Simulation summary

r²SCAN run on P-3m1 Pt2Al3(01-12) with one adsorbed N atom per cell, 151 Å² surface supercell finished: mean Al-N bond length between added atoms and the substrate = 1.86 Å, mean Pt-N bond length between added atoms and the substrate = 2.37 Å
r²SCAN run on D022 Al3Ti(112) under a thin melt-quenched TiN layer, layer loading 44 atoms per square nanometre, mean of 2 model structures, 110 Å² cell in plane (remark: a learned potential made the layer) finished: mean Al-N bond length between added atoms and the substrate = 2.01 Å, mean Al-Ti bond length between added atoms and the substrate = 2.83 Å, mean Ti-N bond length between added atoms and the substrate = 2.13 Å, mean Ti-Ti bond length between added atoms and the substrate = 3.03 Å
r²SCAN run on CsCl-type RhAl with its (110) face coated by a thin layer of melt-quenched TiN, layer loading 44 atoms per square nanometre, mean of 2 model structures, 100 Å² cell in plane (remark: a learned potential made the layer) finished: mean Al-N bond length between added atoms and the substrate = 2.16 Å, mean Al-Ti bond length between added atoms and the substrate = 3.04 Å, mean Rh-N bond length between added atoms and the substrate = 2.32 Å, mean Rh-Ti bond length between added atoms and the substrate = 2.83 Å
r²SCAN run on Al-terminated (100) surface of CsCl-type RuAl with one N adatom per supercell, 142 Å² surface supercell finished: mean Al-N bond length between added atoms and the substrate = 2.03 Å, mean Ru-N bond length between added atoms and the substrate = 2.33 Å
r²SCAN run on Al-terminated C2/m CuAl(001) under a thin melt-quenched TiN layer, layer of 44 atoms per nm², mean of 2 samples, cut with its top layer 0.22 Å above the next (Al) layer, termination variant 1, 146 Å² surface cell, cell with β = 125° (remark: a learned potential made the layer; the bare face reconstructs in this cell) finished: mean Al-N bond length between added atoms and the substrate = 1.98 Å, mean Al-Ti bond length between added atoms and the substrate = 2.88 Å, mean Cu-Ti bond length between added atoms and the substrate = 3.28 Å
r²SCAN run on CsCl-type OsAl(110) with one adsorbed N atom per cell, 102 Å² surface cell (remark: the bare face reconstructs in this cell) finished: mean Al-N bond length between added atoms and the substrate = 1.99 Å, mean Os-N bond length between added atoms and the substrate = 1.88 Å
r²SCAN run on D022 Al3Hf(112) with one adsorbed N atom per cell, 116 Å² surface supercell finished: mean Al-N bond length between added atoms and the substrate = 1.87 Å, mean Hf-N bond length between added atoms and the substrate = 1.99 Å